Crystal	Space group	Functional	Result
HfZrTi2O8	Amm2	MACE-MPA-0 (machine-learned potential)	volume 11 Å³ per atom
AgCuAsS3	Cc	PBE	energy of formation -0.1 eV per atom